Compound	System	Theory	Remark	Result
a shorted capacitor of polar (Pca21) ZrO2 (001) between Ti-ended TiN(111) electrodes	8 cation planes thick, rock-salt TiN strained to fit the film, abrupt single-domain model, polarization counted from cubic fluorite, with 1/2 F added for each outermost cation at its top interface	RPBE on r²SCAN+rVV10 geometries	not checked against measurements; a band edge is near the Fermi level in r2SCAN+rVV10, so carriers may spill into the film; electrons in the film probably pin an interface's barrier	up-minus-down polarization difference in n-type SBH, averaged over both electrodes 0.31 eV
a shorted capacitor of polar (Pca21) Hf0.5Zr0.5O2 (001) on Ti-ended TiN(111) and under RuAl(110)	8 cation planes thick, ordered alloy, rock-salt TiN and CsCl-type RuAl strained to fit the film, abrupt single-domain model, polarization counted from cubic fluorite	RPBE on r²SCAN+rVV10 geometries	not checked against measurements	up-minus-down polarization difference in n-type SBH, averaged over both electrodes 0.46 eV; energy per unit area for upward polarization relative to downward -0.81 J/m²
short-circuited W(110)/Hf₀.₅Zr₀.₅O₂(001)/W(110) capacitor with a polar Pca2_1 film	8 cation planes thick, ordered alloy, bcc W strained to fit the film, abrupt single-domain model, polarization counted from cubic fluorite, with Sc in place of all the outermost cations and 1/2 O removed for each outermost cation at its top interface	LDA on r²SCAN+rVV10 geometries	not checked against measurements	up-minus-down polarization difference in n-type SBH, averaged over both electrodes -1.00 eV; energy per unit area for upward polarization relative to downward -0.38 J/m²